Calculated properties

Calculations on a palladium atom occupying a silicon lattice site (Pd_Si) in zinc-blende GeSi (F-43m, cubic) with DD-RSH-CAM (remark: unreliable, as a larger cell changes the relaxation energy greatly) yield a mean phonon energy Eph for capture of a hole by the -1 charge state of 28 meV.
With r2SCAN with HSE06 band edges, we obtain for a substitutional barium dopant (Ba_Ge) in diamond-cubic germanium (remark: an unsure finite-size correction; not converged with the cell's size; a charge may not be stable; unreliable, as a larger cell changes the relaxation energy greatly; this method missed its lab check on levels) a mean phonon energy ħω for electron capture at q = 0 of 19 meV.
Calculations on a zirconium atom occupying a boron lattice site (Zr_B) in zinc-blende boron monophosphide (F-43m, cubic) with HSE06 (remark: unreliable, as a larger cell changes the relaxation energy greatly; this method missed its lab check on levels) yield a mean phonon energy Eph for capture of a hole by the 0 charge state of 23 meV.
With DD-RSH-CAM, we obtain for a tungsten atom occupying a cadmium lattice site (W_Cd) in wurtzite cadmium(II) selenide (remark: unreliable, as a larger cell changes the relaxation energy greatly) a mean phonon energy Eph for capture of a hole by the +1 charge state of 22 meV.